{"compound": "Fe5Si", "space_group": "P-3m1, No. 164", "method": "r²SCAN", "mean Bader atomic volume of iron [Å³]": 11.1, "mean Bader atomic volume of silicon [Å³]": 13.4}
{"compound": "AuCs4I7", "space_group": "C2/m, No. 12", "method": "r2SCAN+rVV10", "calculated band-gap energy (incl. SOC) [eV]": 0.00}
{"compound": "HgTlKS2", "space_group": "P2/c, No. 13", "method": "r2SCAN+rVV10", "electron density-of-states effective mass [m_0]": 0.52, "effective density of states in the conduction band at 300 K [per cm³]": 9.4e+18, "spacing of the two lowest CBs [eV]": 0.45, "hole mass [m_0]": 0.77, "density-of-states mass md* for holes [m_0]": 1.1, "effective density of states in the valence band at 300 K [per cm³]": 2.7e+19}
{"compound": "Au5Rb7H2", "space_group": "Immm, No. 71", "method": "r²SCAN", "reflectance dip wavelength [nm]": 600, "reflectivity at the dip [%]": 3}
{"compound": "C9H12N6OS", "space_group": "P-1, No. 2", "method": "r2SCAN+rVV10", "formation energy [eV/atom]": -0.16}
{"compound": "PaHgRb2Cl6", "space_group": "R3, No. 146", "method": "HSE06", "calculated bandgap [eV]": 3.45}
{"compound": "Bi2PtFeZr2", "space_group": "I-42d, No. 122", "method": "r²SCAN", "Bader partial charge averaged over Zr sites [e]": 1.53, "Bader partial charge averaged over Fe sites [e]": -0.81, "Bader partial charge averaged over Pt sites [e]": -1.59, "Bader partial charge averaged over Bi sites [e]": -0.33}
{"compound": "ZnNb4C2Sb", "space_group": "P-6m2, No. 187", "method": "r²SCAN", "formation energy [eV/atom]": -0.42}
{"compound": "GaMnCrV", "space_group": "F-43m, No. 216", "method": "r²SCAN", "shortest Cr–Ga bond length [angstrom]": 2.57, "shortest V–Cr bond length [angstrom]": 2.57, "shortest V–Mn bond length [angstrom]": 2.57}
{"compound": "Co2La3CaO8", "space_group": "Cm, No. 8", "method": "r2SCAN+U", "stiffness matrix element C11 [GPa]": 240, "stiffness matrix element C12 [GPa]": 107, "stiffness matrix element C13 [GPa]": 111, "stiffness matrix element C22 [GPa]": 234, "stiffness matrix element C23 [GPa]": 91.2, "stiffness matrix element C33 [GPa]": 182}
{"compound": "Zn4LaCa", "space_group": "Imm2, No. 44", "method": "r²SCAN", "σ_abs/V for a small spherical nanoparticle in water at λ = 400–700 nm [μm²/μm³]": 21, "σ_abs/V for a small spherical nanoparticle in water at λ = 700–1350 nm [μm²/μm³]": 4.2}
{"compound": "DyPm2Rb3O6", "space_group": "C2/m, No. 12", "method": "r²SCAN", "atomic volume [Å³ per atom]": 18.0}
{"compound": "BiLa2H3", "space_group": "C2/m, No. 12", "method": "r2SCAN shifted to the HSE06 gap + SOC", "long-wavelength refractive index": 3.69, "ε∞": 13.6, "real part of the complex refractive index at 589 nm": 3.35, "birefringence Δn at long wavelengths": 0.155, "birefringence at 589 nm": 0.476, "direct absorption onset at α = 1 μm⁻¹ [eV]": 0.88}
{"compound": "Rh2Sc3Si4", "space_group": "Pnma, No. 62", "method": "r²SCAN", "shortest Rh–Si bond length [angstrom]": 2.34, "nearest-neighbour Si–Si distance [angstrom]": 2.39, "shortest Sc–Si bond length [angstrom]": 2.64}
{"compound": "Sc4Rh2Pd3", "space_group": "P-3m1", "method": "r²SCAN", "ε″ (interband, 3 eV)": 10, "ε″ (interband, 5 eV)": 12}
{"compound": "Cs2NaLi3As2", "space_group": "Pm", "method": "r2SCAN+rVV10", "Bader partial charge averaged over Cs sites [e]": 0.65, "Bader partial charge averaged over Na sites [e]": 0.76, "Bader partial charge averaged over Li sites [e]": 0.85, "Bader partial charge averaged over As sites [e]": -2.31}
{"compound": "Na3Tl3CrO8", "space_group": "R-3m", "method": "r2SCAN shifted to the HSE06 gap", "ordinary index no at 589 nm (E ⊥ c)": 2.61, "n (E ∥ c, λ = 589 nm)": 2.07}
{"compound": "MgHf2Rh4Sn", "space_group": "R-3m", "method": "r²SCAN", "density of states at the Fermi energy [per eV per atom]": 0.63}
{"compound": "Mo3RbSe3", "space_group": "P63/m, No. 176", "method": "r²SCAN", "absolute value of the nuclear quadrupole coupling constant of molybdenum [MHz]": 3.45, "highest ν_NQR(Mo) [MHz]": 0.954, "electric field gradient Vzz at Se [×10²¹ V/m²]": -9.25, "EFG asymmetry (Se)": 0.61}
{"compound": "La2Ir3AuSn4", "space_group": "P-4m2", "method": "r²SCAN", "formation energy [eV/atom]": -0.65}
{"compound": "Nb4W5", "space_group": "I4/mmm", "method": "r²SCAN", "shortest Nb–W bond length [angstrom]": 2.76, "nearest-neighbour W–W distance [angstrom]": 2.78}
{"compound": "UIn2Br4F2", "space_group": "C2/m, No. 12", "method": "r2SCAN+rVV10", "electron density-of-states effective mass [m_0]": 10, "effective density of states in the conduction band at 300 K [per cm³]": 8.2e+20, "CB1–CB2 separation within the CBM spin channel [eV]": 0.00, "opposite-spin CB edge relative to the overall CB minimum [eV]": 0.50, "hole mass [m_0]": 21, "density-of-states mass md* for holes [m_0]": 8.1}
{"compound": "V2MnSe2S2", "space_group": "C2/m, No. 12", "method": "r²SCAN", "conduction-band effective mass [m_0]": 1.70}
{"compound": "C15H16O2S", "space_group": "P-1, No. 2", "method": "r²SCAN", "Eg (r2SCAN, no SOC) [eV]": 2.16}